Computed values

RPBE gives the (1 0 0) Sb1 Se7 Sn4 surface in #8 a surface energy per unit area of 0.02 J/m².

DFT-r2SCAN gives the (2 1 0) Fe2 Sc1 surface in #227 a surface energy per unit area of 2.12 J/m².